Simulation summary

Calculations on Ti₂PtPdGa₂ (P-6m2) with WC yield an electronic DOS in a window of about ±0.4 eV centered on the Fermi energy of 0.698 states/eV per atom. Calculations on Ti₃Fe (Cmcm) with DFT (r2SCAN) yield an electronic DOS in a window of about ±0.4 eV centered on the Fermi energy of 1.209 states/eV per atom.